Simulation summary

Within DFT-r2SCAN, Ga6Se (P4/mmm) is found to have a formation energy of 0.12 eV per atom. Fe2Al2Si3 (P6_3/mmc) was studied in DFT-r2SCAN, where its formation energy equals -0.10 eV per atom.